Computed values

At the PBEsol level, monoclinic GaCoNa₂O₄(010) in C2/m (7.3 Å slab) shows an electron affinity (EA) of 3.3 eV.
At the PBE level, tetragonal rutile VO₂(100) (9.2 Å slab) shows a workfunction of 5.8 eV. When VO2 (P21/c) is measured, the work function is 4.81 eV.
At the rSCAN level, K2Te in Fm-3m (remark: doubtful: it includes the strain energy of another functional's geometry) shows a formation energy per atom of -1.2 eV/atom.
According to LDA, the (010) surface of MgZnO2 in Cm (4.9 Å film) has a valence band maximum below the vacuum level of 5.8 eV.
At the PBEsol level, a (110)-oriented slab of Co (thickness ≈ 9 Å) shows an average DOS within approximately ±0.2 eV of the Fermi level of 1.134 states/eV per atom, a spin polarisation near the Fermi level of -71.19 % and a maximum spin magnetic moment on a single atom of 1.823 Bohr magnetons.
At the PBEsol level, monoclinic AlGaS₃ in C2/m shows a V/N of 19 A^3/atom.
According to PBE, cubic Mg₄SO₃ in Pm3̄m (remark: doubtful: it includes the strain energy of another functional's geometry) has a MgO–MgS mixing energy (Fm3̄m endmembers as reference) of 320.1 meV atom⁻¹.
According to PBEsol, a 2D sheet of monoclinic NbTaS₂Se₂ in Cm (number of layers: 1) (remark: doubtful: it includes the strain energy of another functional's geometry) has a formation energy per atom of -1.0 eV/atom.